When neutral H in an interstitial position in Cu-Ga-Sn compound Cu6GaSn (space group P-6m2, No. 187) (24-atom supercell, elemental reference states) is calculated with DFT (PBEsol), the formation energy is 0.4 eV.
We ran DFT (PBE) on a neutral P self-interstitial in WP (tungsten phosphide) (space group P-6m2, No. 187) (supercell size: 36 atoms, chemical potential limit: P-rich) (remark: doubtful: it includes the strain energy of another functional's geometry) and found that its formation energy is 6.0 eV.